Calculated properties

| crystal | symmetry | functional | result |
|---|---|---|---|
| Ba2TeSe2 | I4/mmm | r2SCAN+rVV10 | electron density of states mass 0.78 m_e; effective density of conduction states at 300 K 1.7e+19 per cm³; distance to the next conduction band 0.00 eV; hole mass 0.69 m_e; hole density of states mass 2.8 m_e; effective density of valence states at 300 K 1.2e+20 per cm³ |
| Ca2AsCl | C2/c | r2SCAN+rVV10 | electron density of states mass 1.1 m_e; effective density of conduction states at 300 K 2.9e+19 per cm³; distance to the next conduction band 0.00 eV; hole mass 0.85 m_e; hole density of states mass 0.94 m_e; effective density of valence states at 300 K 2.3e+19 per cm³ |
| OsBrCl6 | C2/c | r2SCAN+rVV10 | electron density of states mass 14 m_e; effective density of conduction states at 300 K 1.3e+21 per cm³; distance to the next conduction band of its spin 0.00 eV; hole mass 13 m_e; hole density of states mass 11 m_e; effective density of valence states at 300 K 8.6e+20 per cm³ |
| Au4KRb2Cs | R-3m | r²SCAN | electron density of states mass 0.68 m_e; effective density of conduction states at 300 K 1.4e+19 per cm³; distance to the next conduction band 1.90 eV; hole mass 0.20 m_e; hole density of states mass 0.19 m_e; effective density of valence states at 300 K 2.1e+18 per cm³ |